Compound & Symmetry & Case & Method & Result \\
\hline
CoNi7 & P-6m2 & neutral Ni-site vacancy (VNi) (site 2 of 3), 24-atom supercell & AM05 & density of states within about 0.4 eV of the Fermi level 1.520 states/eV per atom; spin polarisation near the Fermi level -69.21 %; net spin moment of the cell 18.02 μB; largest spin moment on one atom 1.783 μB \\
InGaAl2N4 (010) & C2/m & 7.5 Å slab & MGGAC & electron affinity 4.49 eV \\
clinopyroxene MgGeO3 & C2/c & Au substituting for Mg (site 1 of 2), 1 in 8 & TASK & net spin moment of the cell 1 μB; largest spin moment on one atom 0.574 μB \\
Ta4GaGeC2 & P-6m2 & (11-20) surface, 7.9 Å film & GGA-PBEsol & surface energy 2.76 J/m² \\